First-principles data

| Formula | Space group | System | Theory | Result |
|---|---|---|---|---|
| MgInGaTe4 | No. 82 | - | r2SCAN | softest optical mode frequency at q = 0 (negative if unstable) 55.10 cm^-1 |
| CdZrPbO5 | No. 2 | - | r2SCAN | softest optical mode frequency at q = 0 (negative if unstable) 55.35 cm^-1; mean electronic dielectric constant ε∞ 5.258; static refractive index n(0) averaged over directions 2.293 |
| Y3Si2 | No. 166 | - | rVV10 | softest optical mode frequency at q = 0 (negative if unstable) 73.13 cm^-1 |
| BI3 | No. 176 | P = 4 GPa | HSE06+D3 | softest optical mode frequency at q = 0 (negative if unstable) 42.74 cm^-1 |